Computed values

## Ba2PdBi3 (Pmm2)
r2SCAN+rVV10 results
average Bader volume of Ba: 29.9 Å³
average Bader volume of Pd: 29.4 Å³
average Bader volume of Bi: 40.5 Å³

## HfCuAu (P4/mmm)
r²SCAN results
average Bader volume of Hf: 13.7 Å³
average Bader volume of Cu: 14.7 Å³
average Bader volume of Au: 21.6 Å³

## SrCu$_3$ (P6$_3$/mmc)
r²SCAN results
average Bader volume of Sr: 21.2 Å³
average Bader volume of Cu: 19.3 Å³

## Y$_2$Rh$_5$Ge$_2$Bi (P4/mbm)
r²SCAN results
average Bader volume of Y: 14.5 Å³
average Bader volume of Rh: 19.6 Å³
average Bader volume of Ge: 13.7 Å³
average Bader volume of Bi: 22.6 Å³

## PdCuAl (Cmcm)
r²SCAN results
average Bader volume of Pd: 20.1 Å³
average Bader volume of Cu: 13.3 Å³
average Bader volume of Al: 6.5 Å³

## KCeAuSe$_3$ (Cmcm)
r2SCAN+rVV10 results
average Bader volume of K: 21.0 Å³
average Bader volume of Ce: 19.1 Å³
average Bader volume of Au: 24.0 Å³
average Bader volume of Se: 32.6 Å³

## Y8CuSe7 (Fm-3m)
r²SCAN results
average Bader volume of Y: 16.3 Å³
average Bader volume of Cu: 31.0 Å³
average Bader volume of Se: 32.0 Å³

## BaAl$_2$SnS$_6$ (C2/c)
r2SCAN+rVV10 results
average Bader volume of Ba: 25.2 Å³
average Bader volume of Al: 5.2 Å³
average Bader volume of Sn: 16.0 Å³
average Bader volume of S: 30.8 Å³

## Mg$_{12}$IrIn$_6$ (R$\bar{3}$)
r²SCAN results
average Bader volume of Mg: 9.8 Å³
average Bader volume of Ir: 41.1 Å³
average Bader volume of In: 42.7 Å³

## Ho$_5$Rh$_3$ (P6$_3$/mcm)
r²SCAN results
average Bader volume of Ho: 18.5 Å³
average Bader volume of Rh: 29.1 Å³

## BaGa$_2$Sn$_2$ (I4/mmm)
r²SCAN results
average Bader volume of Ba: 28.0 Å³
average Bader volume of Ga: 22.9 Å³
average Bader volume of Sn: 30.5 Å³

## lanthanum dialuminide (Imma)
r²SCAN results
average Bader volume of La: 24.8 Å³
average Bader volume of Al: 23.7 Å³

## Sc4Hf2Al3N3 (C2/c)
r²SCAN results
average Bader volume of Sc: 10.7 Å³
average Bader volume of Hf: 15.0 Å³
average Bader volume of Al: 26.3 Å³
average Bader volume of N: 13.4 Å³

## SrS2 (C2/c)
r2SCAN+rVV10 results
average Bader volume of Sr: 18.6 Å³
average Bader volume of S: 28.5 Å³

## β-NiB$_4$O$_7$
r2SCAN+U results
average Bader volume of Ni: 9.3 Å³
average Bader volume of B: 1.2 Å³
average Bader volume of O: 10.8 Å³

## Ti$_6$Al$_2$N (P$\bar{3}$m1)
r²SCAN results
average Bader volume of Ti: 13.2 Å³
average Bader volume of Al: 22.8 Å³
average Bader volume of N: 11.2 Å³